- Mg/La co-doped SrZrO$_3$ perovskite (1 Mg replacing Zr and 2 La replacing Sr per 8 f.u.), lowest-energy config. found, stress = 0, SG P1, pseudocubic a ≤ b ≤ c, single domain, 0 K, const. strain: LDA (remark: the same calculation in r2SCAN+rVV10 missed its lab check; the cell is polar, so this may be a frozen ferroelectric's response) ⟨ε$_s$⟩ 30.5, static dielectric constant along a 31.7, static dielectric constant along b 30.2, static relative permittivity along the c axis 29.5
- H$_3$PO$_4$ attack on a SnF$_3$-OSn(OH)$_3$ cluster representing SnO$_2$ with Sn–O bond rupture in aqueous medium, 3 addl. explicit H2O, 1 M etchant, alt. path (not lowest found), ligand association at the metal first: ωB97M-V/C-PCM//B3LYP-D4 (remark: this method missed its lab check; rough, as a constrained structure stands in for a saddle; the metal has fewer neighbors than in many solids, so may react far more easily than its film; the metal may hold too few waters; ωB97M-V's barriers on metals are below measured ones; forms with a further bridge, which can be much lower, were left out) effective activation Gibbs energy at 25 °C (maximum rise above the lowest preceding minimum, reactants included) 74.8 kJ/mol